{"compound": "In-doped ZnTe (F-43m, 6.25% of Zn sites substituted, 1.1×10²¹ cm⁻³)", "system": "ordered doping with neutral centers, lattice parameters constrained to undoped r2SCAN+rVV10 values, excluding spin-orbit coupling", "method": "r2SCAN meta-GGA", "remark": "not checked against measurements; its carriers are neither clearly free nor bound", "mean energy of the minority-spin In s level in the conduction band (above the valence band edge) [eV]": 2.10, "bottom of the minority-spin In s level in the conduction band (above the valence band edge) [eV]": 1.81, "top of the minority-spin In s level in the conduction band (above the valence band edge) [eV]": 2.20, "filling of the minority-spin In s level in the conduction band [%]": 5, "share on In of the minority-spin In s level in the conduction band [%]": 36}